tetragonal Pd₆SnBi in P4/mmm was studied in r2SCAN, where its CIELAB lightness equals 85, its redness (a*) equals 1, its b* coordinate in CIELAB colour space equals 1 and its CIELAB chroma equals 2.